Computed values

According to PBE+D4, an atomically thin sheet of Sb2Te3 (R-3m, No. 166) (2 layers) has an electron affinity of 4.27 eV.
According to PBEsol, Zn incorporated on the Al sublattice in ordered Ga0.6Al0.4N (I-4m2, No. 119) (25% Zn) (remark: doubtful) has a total spin moment per cell of 0.271 Bohr magnetons and a largest single-site spin moment (m_max) of 0.038 Bohr magnetons.